Simulation summary

We ran PET-OMat-S (machine-learned potential) on Fe4Pt5 in I4/mmm and found that its Hill-averaged shear modulus G$_{H}$ is 70.00 GPa, its E$_{Hill}$ is 187.3 GPa, its second-order elastic constant C$_{11}$ is 296.3 GPa, its second-order elastic constant C$_{12}$ is 130.6 GPa, its second-order elastic constant C$_{13}$ is 158.4 GPa and its second-order elastic constant C$_{33}$ is 247.2 GPa.

When Ti$_{8}$TaWCo$_{6}$ in I4/mmm is calculated with MACE-MPA-0 (machine-learned potential), the Hill-averaged shear modulus G$_{H}$ is 42.36 GPa, the E$_{Hill}$ is 117.0 GPa, the largest normal-mode wavenumber at the simulation cell's Brillouin-zone center is 297.2 cm^-1, the enthalpy of mixing ΔH$_{mix}$ from the P4/mmm end members Ti$_{4}$WCo$_{3}$ and Ti$_{4}$TaCo$_{3}$ is 7.785 meV/atom, the ν$_{VRH}$ is 0.381 and the longitudinal sound speed in the polycrystalline material is 5.204 km s⁻¹.

We ran MACE-MPA-0 (machine-learned potential) on NbAuAl in P6$_{3}$/mmc and found that its Hill-averaged shear modulus G$_{H}$ is 53.57 GPa, its E$_{Hill}$ is 143.5 GPa, its second-order elastic constant C$_{11}$ is 214.4 GPa, its second-order elastic constant C$_{12}$ is 121.7 GPa, its second-order elastic constant C$_{13}$ is 114.2 GPa and its second-order elastic constant C$_{33}$ is 210.6 GPa.

When HfS$_{2}$ in Fd$\bar{3}$m is calculated with SG4, the Hill-averaged shear modulus G$_{H}$ is 31.69 GPa, the E$_{Hill}$ is 77.11 GPa, the second-order elastic constant C$_{11}$ is 75.68 GPa, the second-order elastic constant C$_{12}$ is 30.19 GPa, the second-order elastic constant C$_{44}$ is 39.57 GPa and the ν$_{VRH}$ is 0.217.